| crystal | space group | functional | ΔE_ads of COOH (ML potential for both geometry optimisation and energy) [eV] | ΔE_ads of HCOO (ML potential for both geometry optimisation and energy) [eV] | ΔE_ads(COOH) − ΔE_ads(HCOO) (MLIP energies, MLIP-optimized structure) [eV] |
|---|---|---|---|---|---|
| (110) Pt₃Si surface | C2/m, #12 | PET-MAD, on a structure that it relaxed and DFT didn't | -1.38 | -1.50 | 0.11 |
| (0001) Pt₂In₃ surface | P6₃/mmc, #194 | learned potential, on a structure that it relaxed and DFT didn't | -0.65 | -0.74 | 0.09 |